{"compound": "rhombohedral germanium telluride", "system": "+3% uniaxial strain along [11-20], other dimensions held", "method": "TPSSh", "theoretical band-gap energy [eV]": 0.73, "experimental value": "unstrained GeTe (R3m): optical gap = 0.8 eV (crystalline, approximate absorption edge, probably Burstein-shifted above the true gap)"}
{"compound": "strontium pyroniobate", "space_group": "#12", "method": "hybrid DFT (HSE06)", "theoretical band-gap energy [eV]": 5.57, "experimental value": "Sr2Nb2O7 (phase not stated): band gap = 3.9 eV (indirect, with tail to 3.4 eV, photoelectrolysis quantum efficiency)"}
{"compound": "CdHg2ZnS4", "space_group": "P3m1", "method": "hybrid DFT (HSE06)", "theoretical band-gap energy [eV]": 1.20}
{"compound": "NbTiSiGe3", "space_group": "C2", "method": "hybrid DFT (HSE06)", "theoretical band-gap energy [eV]": 0.00}
{"compound": "B₅P₂As₂Sb", "space_group": "#44", "method": "AM05", "theoretical band-gap energy [eV]": 0.49}
{"compound": "Na2InBi", "space_group": "Cmcm", "method": "HISS", "theoretical band-gap energy [eV]": 0.00}
{"compound": "wurtzite CdS", "space_group": "P63mc", "method": "B3LYP", "theoretical band-gap energy [eV]": 2.54, "experimental value": "band gap = 2.4 eV (bulk)"}
{"compound": "aluminum antimonate", "space_group": "#13", "method": "AK13", "theoretical band-gap energy [eV]": 3.14}
{"compound": "ScZnRhO4", "space_group": "Imma", "system": "+1.5% biaxial strain in the (100) plane, other dimensions held", "method": "HISS", "theoretical band-gap energy [eV]": 3.66}
{"compound": "RbLiCdO₂", "space_group": "#12", "system": "+3% biaxial strain in the (001) plane", "method": "r²SCANh", "theoretical band-gap energy [eV]": 2.36}
{"compound": "ZrHf₃Al₂C₂", "space_group": "#156", "system": "on the lattice of ZrNb3Al2C2", "method": "HISS", "theoretical band-gap energy [eV]": 0.00}
{"compound": "Al₂NP", "space_group": "#31", "system": "+1.5% biaxial strain in the (001) plane", "method": "hybrid DFT (HSE06)", "theoretical band-gap energy [eV]": 1.06}
{"compound": "PdB", "space_group": "#63", "method": "PBEsol+DMFT", "theoretical band-gap energy [eV]": 0.00}
{"compound": "C₂H₃AgClN", "space_group": "#11", "system": "at 4.5 GPa", "method": "HSE06+D3(BJ)", "theoretical band-gap energy [eV]": 4.14}
{"compound": "1T-tin disulfide", "system": "+1.6% uniaxial strain along [11-20], other dimensions held", "method": "HSE06+D3(BJ)", "theoretical band-gap energy [eV]": 2.20, "experimental value": "unstrained SnS2 (P-3m1): band gap = 2.2 eV (298 K, direct)"}
{"compound": "Zr2AuC", "space_group": "P63/mmc", "method": "HISS", "theoretical band-gap energy [eV]": 0.00}
{"compound": "ScAlN₂", "space_group": "#10", "method": "hybrid DFT (HSE06)", "theoretical band-gap energy [eV]": 1.91}
{"compound": "Cs2AgBiBr6", "space_group": "Fm-3m", "method": "DFT (r2SCAN)", "theoretical band-gap energy [eV]": 1.65, "experimental value": "band gap = 2.1 eV (double perovskite, single crystal, indirect)"}
{"compound": "La₂O₂ClI", "space_group": "#99", "method": "HSE12s", "theoretical band-gap energy [eV]": 5.00}
{"compound": "In₆P₃BiSb₂", "space_group": "#156", "method": "hybrid DFT (HSE06)", "theoretical band-gap energy [eV]": 0.00}
{"compound": "Hf₂GaN", "space_group": "#194", "system": "+1.5% uniaxial strain along [1-100], other dimensions held", "method": "HISS", "theoretical band-gap energy [eV]": 0.00}
{"compound": "beta-gallium(III) oxide", "method": "hybrid DFT (HSE06)", "theoretical band-gap energy [eV]": 4.11, "experimental value": "band gap = 4.7 eV (approximate value)"}
{"compound": "InGaAl2N4", "space_group": "I-42m", "system": "+1.2% biaxial strain in the (001) plane", "method": "HSE03", "theoretical band-gap energy [eV]": 2.88}
{"compound": "RhPt₃Zn₄", "space_group": "#123", "method": "r²SCAN+SOC", "theoretical band-gap energy [eV]": 0.00}